Simulation summary

crystal, symmetry, case, theory, remark, result
gas-phase dissociation Mn(MeCp)⁻ → Mn + MeCp⁻, -, -, ωB97M-V//ωB97X-D3(BJ), not checked against measurements, ΔE_diss(0 K) 1.22 eV
gas-phase reaction CdMe → Cd + Me, -, -, ωB97M-V//PBE0-D3(BJ), -, bond dissociation enthalpy (BDE) at 298 K 51.3 kJ/mol; Gibbs energy change on reaction at 298 K and 1 bar 22 kJ/mol; Gibbs energy change on reaction at 500 K and 1 bar 2 kJ/mol; Gibbs energy change on reaction at 700 K and 1 bar -19 kJ/mol
the gas-phase reaction SiH(NMe2)3 + HF → SiHF(NMe2)2 + HNMe2, -, -, ωB97M-V//PBE0-D3(BJ), not checked against measurements; the barrier from the reactants' complex may be much higher, "one-step barrier height in enthalpy at 298 K with respect to the free reactants 2.8 kJ/mol; activation Gibbs energy ΔG‡ at 298 K and 1 bar for a single step, with separated reactants as the zero of energy 47 kJ/mol; activation Gibbs energy ΔG‡ at 500 K and 1 bar for a single step, with separated reactants as the zero of energy 78 kJ/mol; activation Gibbs energy ΔG‡ at 700 K and 1 bar for a single step, with separated reactants as the zero of energy 110 kJ/mol"
Si2H6 adsorbed on a bare MgO(100) slab, -, "adsorbed without dissociation, 0.71/nm²", r²SCAN+rVV10, some Bader basins are ill defined, net charge of the adsorbed species by Bader partitioning -0.08 e
amorphous Al2O3 with 7.2×10¹⁴ OH/cm², -, "bis(ethylbenzene)molybdenum adsorbed on a full inhibitor layer of acetic acid (bound by AcOH + OH* → C2H3O2* + H2O; 5.4 per nm²), less one molecule per cell,, 1.11 nm² periodic slab model", r²SCAN+rVV10, not checked against measurements; one patch of a glass that a learned potential made; the reference layer relaxed to a lower form; the slab has a lower form, "adsorption energy of the intact molecule, negative when bound -0.65 eV"
reaction Ru(dmpd)2(g) + 3 CH3CH(CH3)OH(g) → Ru(s) + 3 CH3C(CH3)O(g) + 7 C2H4(g), -, "dmpd: 2,4-dimethylpentadienyl", r²SCAN+rVV10//rev-vdW-DF2, "this method missed its lab check, putting depositions too far uphill", "reaction energy without zero-point or thermal corrections 5.26 eV; reaction free energy ΔG(T = 200 °C, p_i = 1 bar for each gas) -0.47 eV; reaction free energy ΔG(T = 300 °C, p_i = 1 bar for each gas) -1.53 eV; reaction free energy ΔG(T = 400 °C, p_i = 1 bar for each gas) -2.58 eV"
low-k organosilicate glass (SiCOH) with a 1:3 CH3:Si ratio (Si30C10O55H30 supercell), -, "reaction Si-CH3 + HF → Si-F + CH4 of one molecule with one Si-CH3 bond, one typical bond, r = 1.83 Å, θ(Si–C–X) = 110°/111°/112°, nearest neighbors of attacked Si: 3 O and 1 C, of leaving C: 3 H and 1 Si", PBE0-D3(BJ) on r²SCAN+rVV10 geometries, the glass is a bond-switching model, "theoretical HOMO–LUMO gap at Γ of the initial molecule-free cell 8.00 eV; theoretical Γ-point electronic gap of the cell in the initial state (molecule in place, not yet reacted) 8.05 eV; theoretical zone-center band gap of the transition-state supercell 7.96 eV; theoretical Γ–Γ gap of the periodic cell in the product configuration 8.01 eV"
gas-phase oxidative addition WCp2 + CH4 → WH(CH3)Cp2, -, -, ωB97M-V//ωB97X-D3(BJ), this method missed its lab check on activation energies; strong spin-orbit coupling is left out, 298 K activation enthalpy for the triplet channel measured from the separated-reactant asymptote 168.6 kJ/mol
molybdenite (molybdenum disulfide), P6_3/mmc, B_S, r²SCAN+rVV10 with HSE06 band edges + a hydrogenic model with r²SCAN's band mass, -, trap level E_t − E_v (-1/0) 0.09 eV; trap depth E_c − E_t (-1/0) 1.39 eV
ordered Sc0.125Al0.875N, Cm, "P_N, atomically ordered alloy, substitution at the 2a Wyckoff site, 4 neighbouring Al atoms, average site–Al distance 1.94 Å", r²SCAN with HSE06 band edges, a further charge may be stable, maximum stable charge state 6 e; lowest stable charge state q 0.00 e
third intermediate in the aqueous cleavage of the Ga-O bond of Ga(OH)2(H2O)-OSi(OH)3 (a cluster model of a silicate of Ga) by HF2⁻, -, "3 further explicit waters, etchant at 1 mol/L, a path on which the metal first binds the new group; at this point: with the bond whole and a new group other than water on the metal", B3LYP-D4/C-PCM, -, Ga(central)–O(leaving) bond length 2.175 Å
"In-Ga-Zn oxide (amorphous, 3:1:2 metal atomic ratio)", -, "O atom (bonded to 3 In and 1 Zn at 1.97 to 2.23 Å), defect-free, melt-quenched sample 4", r2SCAN, such values missed their lab check; a learned potential made the glass, nuclear quadrupole coupling constant C_Q of ¹⁷O 1.38 MHz; asymmetry parameter η of the electric field gradient tensor 0.51
polar orthorhombic (Pca21) HfO2 with Mg on 3.12% of the cation sites and compensating vacancies on 1.56% of the O sites, -, "ε_biax = 0%, (111) film, one Hf31MgO63 SQS, monodomain, axes: 1 long, 3 along P (P = 0 in fluorite)", PBEsol, not checked against measurements, "effective d33 of a film clamped by its substrate, along the film normal -1.55 pm/V"
CH2CNHCH adsorbate on Co(0001), -, -, r²SCAN+rVV10//rev-vdW-DF2, the same calculation in rev-vdW-DF2 missed its lab check, "E_form (ref. CH4(g), NH3(g), H2(g)) 4.18 eV"
"BCl3 on hydroxyl-covered monoclinic HfO2 (-111) with μ1-OH, bridging OH and H2O densities of 2.3, 2.3 and 2.3 nm⁻², respectively", -, "adsorbed without dissociation, 0.76/nm²", r²SCAN+rVV10, "not checked against measurements; partly dissociated, with a bond stretched by over 18%; a bond of the surface opens", E_ad (negative values indicate attraction to the surface) -2.09 eV
"In-Ga-Zn oxide (amorphous, 1:1:2 metal atomic ratio)", -, "O atom (bonded to 2 In and 2 Zn; 3.56 Å from the defect) at interstitial H (charge -1; as H on metal; nearest metals Zn at 1.7 Å, In at 1.9 Å, Ga at 2.9 Å, Zn at 3.4 Å and Zn at 3.5 Å)", r2SCAN, such values missed their lab check; a learned potential made the glass; usually not the lowest form at this charge, nuclear quadrupole coupling constant C_Q of ¹⁷O 1.55 MHz; asymmetry parameter η of the electric field gradient tensor 0.59
the reaction Al(CH3CH(CH2)CH3)2* + CoCl2* → Al(CH3CH(CH2)CH3)2Cl* + CoCl* on Al/Co-terminated CoAl(110), -, -, harmonic transition-state theory on RPBE//rev-vdW-DF2, "the program warned about an electronic state; the barrier may be too low, as DFT didn't follow the whole path", "common logarithm of the rate constant of the forward reaction in s⁻¹ per site, at 200 °C and unit coverages 10.8; common logarithm of the rate constant of the forward reaction in s⁻¹ per site, at 300 °C and unit coverages 11.2; common logarithm of the rate constant of the forward reaction in s⁻¹ per site, at 400 °C and unit coverages 11.5; log10 of the site-normalized backward rate constant in s⁻¹ at unit coverages, 300 °C 4.8"
rutile-phase TiO2 with 1 substitutional Hf on the Ti sublattice per 8-formula-unit supercell, -, "monodomain Cm phase, (110) film epitaxially constrained to the MoO2 lattice, ideal rutile frame with a ≤ b, fixed strain, T = 0 K", LDA, "the same calculation in r2SCAN+rVV10 missed its lab check; for one orientation of the dopants; the cell is polar, so this may be a frozen ferroelectric's response; undoped rutile TiO2 comes out much too soft", lowest principal value of the static dielectric constant κ 31.9; second-largest eigenvalue of the total (electronic + ionic) dielectric tensor 67.3; largest eigenvalue of the static dielectric tensor 77.1
ordered Hf0.5Zr0.5O2, Pc, "C_O-V_O, polar orthorhombic phase, Hf and Zr in alternate (001) planes, charge +2, on the O site with 2 Hf at 2.04 to 2.14 Å and 1 Zr at 2.17 Å and the O site with 2 Zr at 2.03 to 2.16 Å and 1 Hf at 2.13 Å, atom: O with 1 C at 1.57 Å, 1 Hf at 2.13 Å and 2 Zr at 2.14 to 2.21 Å, 1.6 Å from the defect", r2SCAN, -, ground-state Bader charge of O -1.18 e; Δq_Bader(O) relative to the pristine bulk 0.14 e
the gas-phase dissociative electron attachment e⁻ + TaEtCl2 → TaEtCl⁻ + Cl, -, -, PBE0-D3(BJ)//ωB97X-D3(BJ), not checked against measurements; a ground state's spin is unsure, reaction threshold energy from thermochemistry at 0 K 4.13 eV
gas-phase reaction BH2N(CH3)2 → BN(CH3)2 + H2, -, -, r²SCAN-D4//PBE0-D3(BJ), not checked against measurements, 298 K enthalpy of reaction 317.7 kJ/mol
gaseous Ru(cod)⁻, -, "anion of: (1,5-cyclooctadiene)ruthenium", ωB97M-V//ωB97X-D3(BJ), more diffuse functions might bind the anion more, ground state multiplicity M 2
titanium monosilicide (111), Pnma, "outer planes as cut: Si/Ti/Si/Si at depths of 0.0/0.1/0.8/1.1 Å, axes: 6.5 × 3.6 × 5.0 Å", r²SCAN+rVV10//rev-vdW-DF2, not checked against measurements, workfunction 4.37 eV
Ti(NH2)I3(a) → Ti(NH)I3(a) + H(a) on TiN(100)-N/Ti, -, -, harmonic transition-state theory on r²SCAN+rVV10//rev-vdW-DF2, the same calculation in rev-vdW-DF2 missed its lab check on barriers, "log₁₀ of the forward rate constant k_f (s⁻¹) at 200 °C 0.4; log₁₀ of the forward rate constant k_f (s⁻¹) at 300 °C 2.6; log₁₀ of the forward rate constant k_f (s⁻¹) at 400 °C 4.1; log10 of the site-normalized backward rate constant in s⁻¹ at unit coverages, 300 °C 6.0"
surface-bound AlBrCl2 on aluminum-terminated Al3Ta(110), -, -, detailed balance with unit sticking on RPBE//rev-vdW-DF2, the same calculation in rev-vdW-DF2 missed its lab check on binding energies, log10 of the desorption rate constant in s⁻¹ at 200 °C 2.3; log10 of the desorption rate constant in s⁻¹ at 300 °C 4.9; log10 of the desorption rate constant in s⁻¹ at 400 °C 6.6
"Si2H6 adsorbed on bare cubic TaN(100), distorted", -, "coverage 0.65 per nm², reacted: split into 2 × SiH3 (on Ta), 1 Si-Si bond opened", rev-vdW-DF2, "the same calculation in r2SCAN+rVV10 missed its lab check; the thin slab distorts; the surface is metastable, as it has a lower form; other products may be lower", reactive adsorption energy from the gas (negative if exothermic) -2.21 eV
amorphous In-Ga-Zn oxide (In:Ga:Zn = 1:3:6), -, "Zn atom (bonded to 4 O; to 6 O without the defect; 3.50 Å from the defect) at an O vacancy (charge +2; the missing O was bonded to 2 In, 1 Ga and 1 Zn; nearest metals In at 2.0 Å, Zn at 2.2 Å, Ga at 2.3 Å, In at 2.7 Å and Zn at 3.3 Å)", HSE06 on r²SCAN geometries, such values missed their lab check; a learned potential made the glass; includes a lasting rearrangement of the glass, ⁶⁷Zn NQCC (C_Q) -21.5 MHz
Si at the Σ5 (310)[001] symmetric tilt grain boundary in fcc Rh, -, "substituting for Rh, 1.09 solute atoms per nm²", LAK + Landauer transport, the same calculation in r2SCAN missed its lab check on pure metals' clean boundaries; may not be converged, RA_doped − RA_clean 0.018 fΩ m²; AR 0.521 fΩ m²; mean electron reflection probability 55.4 %; specific Landauer conductance (per unit area) 1.063 ×10¹⁵ S/m²
"GaN in the flat-layer P6_3/mmc-type hexagonal structure (planarity imposed), 41.7% of cation sites occupied by Er", -, "stress-free, Ga28Er20N48 SQS supercell, one configuration", r2SCAN, not checked against measurements, a-axis lattice constant 3.608 Å; lattice constant c 4.786 Å
BN, F-43m, "interstitial N, charge +1, spin 1, about D2d symmetry, nucleus: B with 4 N at 1.49 to 1.57 Å, 1.49 Å from the atom with the most spin, mean of 4 alike", DD-PBE0 on HSE06 geometries, -, isotropic ¹¹B hyperfine coupling constant 8.65 MHz; ¹¹B anisotropic hyperfine constant b (A∥ = a + 2b) 4.40 MHz; nuclear quadrupole coupling constant of ¹¹B 1.12 MHz; atomic spin population (Voronoi partitioning) 0.032 electrons
"dissociative electron ionisation of an isolated SnClI2 molecule giving neutral SnI2, Cl⁺ and 2 outgoing electrons", -, -, r²SCAN-D4//ωB97X-D3(BJ), not checked against measurements, reaction threshold energy from thermochemistry at 0 K 15.29 eV
reaction Mo(CO)3(PF3)(g) + e⁻ → Mo(CO)2(PF3)⁻(g) + CO⁺(g) + e⁻, -, -, PBE0-D3(BJ)//ωB97X-D3(BJ), not checked against measurements, reaction threshold energy from thermochemistry at 0 K 14.25 eV